Calculated properties

TiSi₂O₆ [C2] (compare: mixture) was studied in PBEsol, where its Eg (PBEsol) equals 4.31 eV.

Within PBEsol, Li2CaSiO4 [I-42m] (compare: mixture) is found to have an Eg (PBEsol) of 5.36 eV.

Within PBEsol, Ni2AlSi [P63/mmc] (compare: mixture) is found to have an Eg (PBEsol) of 0.00 eV.

Co₄ZnAl₃ [Im3̄m] (compare: mixture) was studied in PBEsol, where its Eg (PBEsol) equals 0.00 eV.

Y2O3 [R-3c] (compare: structure) was studied in PBEsol, where its Eg (PBEsol) equals 4.41 eV. In experiments on Y2O3 (Ia-3), the band gap is 5.6 eV (approximate).

Within PBEsol, delafossite CuFeO₂ (compare: mixture) is found to have an Eg (PBEsol) of 0.00 eV. As measured, CuFeO2 (R-3m) has a band gap of 1.5 eV (delafossite, indirect, approximate).

Within PBEsol, PbZrO3 [R3c] (compare: mixture) is found to have an Eg (PBEsol) of 2.95 eV.